Calculated properties

tetragonal BaCaTiO₄ [I4mm, tetragonal] was studied in PBE, where its volume equals 14 Å³/atom. Within PET-OMat-S (machine-learned potential), the neutral silicon vacancy in orthorhombic tridymite (silica) [C222₁, orthorhombic] (36-atom supercell, Si-rich conditions) is found to have a formation energy of 14.7 eV. orthorhombic Sr₂HgBi₂ [Ibam, orthorhombic] was studied in revTPSS, where its density of states within about 0.4 eV of the Fermi level equals 0.216 states/eV per atom. cubic ZnCdIn₄O₈ [F4̄3m, cubic] was studied in LDA, where its electron effective mass equals 0.17 m_e. Co [Fm-3m] was studied in MEAM (force field), where its longitudinal speed of sound in a polycrystal equals 5.942 km/s, its transverse speed of sound in a polycrystal equals 3.159 km/s and its elastic Debye temperature equals 471.8 K. Experiment gives it a Debye temperature of 410 K (cubic). Experiment gives Co (P63/mmc) a transverse speed of sound of 3.1 km/s (293 K). Experiment gives Co (fcc + hcp) a longitudinal speed of sound of 5.749 km/s (polycrystal, cast, mixed 33% fcc and 67% hcp). Within r2SCAN+D3(BJ), a neutral selenium-on-sulfur antisite defect (next to 2 Hf and 1 Ti) in monoclinic HfTiS₂Se₂ [Pm, monoclinic] (supercell size: 24 atoms) is found to have a mean outward shift of the defect site's first shell of neighbours of 0.027 Å and a largest shift of a host atom of 0.036 Å. trigonal WVS₃Se [P3m1, trigonal] was studied in PBE+D3(BJ), where its density of states within about 0.4 eV of the Fermi level equals 0.275 states/eV per atom, its spin polarisation near the Fermi level equals -15.45 % and its largest spin moment on one atom equals 0.652 μB. Within PBEsol, the (110) surface of monoclinic Nb6C5 [C2/m] (13.5 Å film) is found to have a calculated band gap of 0.0 eV. In experiments on bulk Nb6C5 (phase not stated), the band gap is 0 eV (a metal, no gap). Within PBE, Li4Mg3Bi [Im-3m] is found to have a density of 3.138 g/cm³, a mean distance to the nearest neighbour of 2.985 Å, a lattice constant a of 6.895 Å, a mean distance from Bi to its 12 nearest neighbours of 3.139 Å and a mean distance from Mg to its 12 nearest neighbours of 3.139 Å. A neutral tellurium-on-zinc antisite defect in orthorhombic Cd₃ZnTe₂Se₂ [Cmm2, orthorhombic] (supercell size: 32 atoms) was studied in PBE, where its mean outward shift of the defect site's first shell of neighbours equals 0.281 Å and its largest shift of a host atom equals 0.611 Å. the tetragonal iron(II) fluoride(001) surface [P4₂/mnm, tetragonal] (7.1 Å slab) was studied in PBEsol (remark: not the ground state), where its density of states within about 0.2 eV of the Fermi level equals 0.392 states/eV per atom, its spin polarisation near the Fermi level equals -100 % and its largest spin moment on one atom equals 3.376 μB. The neutral nitrogen vacancy (next to 2 Ge, 1 Si and 1 Sn) in rhombohedral Ge₃Sn₂SiN₈ [R3̄m, rhombohedral] (supercell size: 28 atoms, reference: pure elements) was studied in LAK (remark: doubtful: it includes the strain energy of another functional's geometry), where its formation energy equals 2.4 eV. Within SCAN, Ga4ScAl3P8 [Fmm2] is found to have a hole mass (harmonic mean over directions) of 0.461 m_e. Within PBEsol, a magnesium substitutional on copper in rhombohedral copper gallium telluride [R3m, rhombohedral] (substitution level 1/7) is found to have a density of states within about 0.4 eV of the Fermi level of 0.209 states/eV per atom. Within PBEsol, the (11-20) surface of WMoN2 [P3m1] (4.4 Å film) is found to have a density of states within about 0.2 eV of the Fermi level of 0.485 states/eV per atom. Within PBE, rhombohedral Na₂TaNbO₆ [R3, rhombohedral] is found to have a shear modulus (Hill average) of 57.96 GPa, a Young's modulus (Hill average) of 148.6 GPa, an elastic constant C11 of 211.7 GPa, an elastic constant C12 of 68.50 GPa, an elastic constant C13 of 65.80 GPa and an elastic constant C33 of 198.6 GPa.